DFT results

## In$_6$PAs$_3$Sb$_2$ (#115), Pb atom occupying an In lattice site (Pb$_{In}$) (next to 4 As), 1/12 substitution
PBEsol+D3 results
computed energy gap between occupied and unoccupied states: 0.000 eV

## β-mercury sulfide (#216), vanadium atom occupying a Hg lattice site, 1/27 substitution
LDA results
remark: doubtful: the moment doesn't fit the electron count, so bands are partly filled on this k-mesh
computed energy gap between occupied and unoccupied states: 0.000 eV

## K2CdPbO4 (P2/m), neutral Pb-on-Cd antisite, 32-atom cell
HSE06 results
computed energy gap between occupied and unoccupied states: 1.178 eV

## Mg$_6$NiO$_8$ (#225), neutral Mg self-interstitial (Mg$_{i}$), 30-atom simulation cell
DD-RSH-CAM results
computed energy gap between occupied and unoccupied states: 3.278 eV
net μ$_{spin}$ per cell: 2 Bohr magnetons
largest atomic spin magnetic moment: 1.339 Bohr magnetons

## Ga4As3Sb (Pmm2)
PBEsol+D3(BJ) results
computed energy gap between occupied and unoccupied states: 0.041 eV

## CdZn2O3 (Pm)
LDA results
computed energy gap between occupied and unoccupied states: 0.058 eV

## SiGe (P63mc), neutral Si vacancy (site 2 of 3), 36-atom cell
revM06 results
remark: doubtful: the moment doesn't fit the electron count, so bands are partly filled on this k-mesh
computed energy gap between occupied and unoccupied states: 0.000 eV
net μ$_{spin}$ per cell: 1 Bohr magnetons
largest atomic spin magnetic moment: 0.190 Bohr magnetons

## NaLaNiWO$_6$ (#11), neutral vacancy on the O sublattice (V$_{O}$) (site 4 of 4), 40-atom simulation cell
HSE06 results
computed energy gap between occupied and unoccupied states: 0.817 eV
net μ$_{spin}$ per cell: 6 Bohr magnetons
largest atomic spin magnetic moment: 1.740 Bohr magnetons

## KIBr$_2$ (#166), Te atom occupying a Br lattice site (Te$_{Br}$), 1/14 substitution
HSE06 results
computed energy gap between occupied and unoccupied states: 0.998 eV
net μ$_{spin}$ per cell: 1 Bohr magnetons
largest atomic spin magnetic moment: 0.542 Bohr magnetons

## ordered Ga$_{0.75}$Al$_{0.25}$As$_{0.25}$Sb$_{0.75}$ (#1), Te atom occupying a Sb lattice site (Te$_{Sb}$) (site 2 of 3), 1/12 substitution
rMS-RPBEl results
computed energy gap between occupied and unoccupied states: 0.000 eV

## CsKMgPb (#40), Ba atom occupying a K lattice site (Ba$_{K}$), 1/8 substitution
LDA results
computed energy gap between occupied and unoccupied states: 0.000 eV

## ordered In$_{0.5}$Ga$_{1.5}$NAs (#160), Si atom occupying a N lattice site (Si$_{N}$) (next to 3 Ga and 1 In), 1/8 substitution
PBEsol results
computed energy gap between occupied and unoccupied states: 0.000 eV

## ordered Ga$_{0.375}$Al$_{0.625}$Sb (#160), neutral Sb self-interstitial (Sb$_{i}$), 48-atom simulation cell
GAM results
computed energy gap between occupied and unoccupied states: 0.000 eV

## ordered In$_{0.75}$Al$_{0.25}$P$_{0.5}$Sb$_{0.5}$ (#42), neutral vacancy on the Sb sublattice (V$_{Sb}$), 32-atom simulation cell
r2SCAN results
computed energy gap between occupied and unoccupied states: 0.098 eV

## HgPbO$_3$ (#148)
HSE03 results
computed energy gap between occupied and unoccupied states: 0.000 eV

## Mg$_2$CdHg$_4$Te$_7$ (#8), Se atom occupying a Te lattice site (Se$_{Te}$) (site 5 of 7), 1/21 substitution
MS1 results
computed energy gap between occupied and unoccupied states: 0.000 eV

## Sn$_2$GeSi$_9$ (#25)
optB86b-vdW results
computed energy gap between occupied and unoccupied states: 0.020 eV

## ordered WS$_{0.5}$Se$_{0.5}$Te (#156), neutral vacancy on the S sublattice (V$_{S}$), 24-atom simulation cell
LDA results
computed energy gap between occupied and unoccupied states: 0.073 eV

## CdZnIn4O8 (R3m), neutral In vacancy (6-fold site), 28-atom cell
DSH results
computed energy gap between occupied and unoccupied states: 2.141 eV
net μ$_{spin}$ per cell: 3 Bohr magnetons
largest atomic spin magnetic moment: 0.883 Bohr magnetons

## Ba$_5$Pd$_2$Sn (#69), Sr atom occupying a Ba lattice site (Sr$_{Ba}$) (site 3 of 3), 1/20 substitution
HSE06 results
computed energy gap between occupied and unoccupied states: 0.000 eV

## Sn$_3$SeTe$_2$ (#164), As atom occupying a Se lattice site (As$_{Se}$), 1/4 substitution
TPSS results
computed energy gap between occupied and unoccupied states: 0.000 eV

## In3N2As (P3m1), Sn substituting for As (site 2 of 2), 1 in 6
r2SCAN+D3(BJ)-ATM results
computed energy gap between occupied and unoccupied states: 0.000 eV

## ordered HfSnS$_{2.5}$Se$_{1.5}$ (#156), As atom occupying a S lattice site (As$_{S}$) (site 4 of 5), 1/15 substitution
r2SCAN0 results
computed energy gap between occupied and unoccupied states: 0.000 eV

## B3 magnesium selenide, Si atom occupying a Mg lattice site (Si$_{Mg}$), 3.7% Si-doped
SG4 results
computed energy gap between occupied and unoccupied states: 0.795 eV